Simulation summary

AMSET without the carriers' screening of phonons (r²SCAN's bands fitted to HSE06's, with spin-orbit coupling) gives Br1 Cl1 Na2 Rb2 Sb2 Sn2 [No. 164] an n-type carrier mobility at 600 K computed with AMSET of 32 cm²/(V s), a maximum n-type power factor at 600 K (AMSET) of 21.4 μW/(cm K²), an AMSET thermopower at n = 10¹⁹ cm⁻³ and T = 600 K of -417 μV K⁻¹, a peak dimensionless figure of merit for electron carriers at 600 K with an assumed phonon thermal conductivity κph of 0.85, an electron mobility μe at 600 K along the second-highest-mobility axis (AMSET) of 47 cm²/(V s) and a polar optical phonon scattering rate of electrons in the pure crystal at 600 K of 135.2 per ps.